Computed values

## I4/mmm WSi2(001) on P21/c Ba2Bi2O5(011)
r²SCAN+rVV10 results
remark: this method failed a lab check: work of separation
work of separation: 1.84 J/m²

## Sr2Nb5O9(001) deposited on LiPd(10-10)
r²SCAN+rVV10 results
work of separation: 1.89 J/m²
shortest distance across: 1.87 Å
contact potential: -0.25 eV